Calculated properties

Calculations on a surface O atom (bonded to H and 2 La, and to Si of the adsorbate; donating an H bond to Cl; 0.3 Å above the adsorbate-free surface's top heavy atom; one of 2 alike) beside reacted SiH2Cl2 (split into SiH2 (on O) and 2 × Cl (on La)) on hydroxylated h-La₂O₃(0001) with 10.0 OH nm⁻² (at a coverage of 0.83/nm²) with r2SCAN ΔSCF on r2SCAN+rVV10 geometries (remark: its lab check passed, but had no case like this; one of several forms of this termination; the surface is metastable, as it has a lower form; the substrate's O line converged slowly; other products may be lower) yield an O 1s initial-state shift vs. the substrate line of 2.86 eV.